First-principles data

formula  space group  case  theory  density of states within about 0.4 eV of the Fermi energy [states/eV per atom]
cubic V6PtIn  Pm-3, No. 200  neutral platinum-on-indium antisite defect (Pt_{In}), 32-atom cell  DFT (r2SCAN)  1.142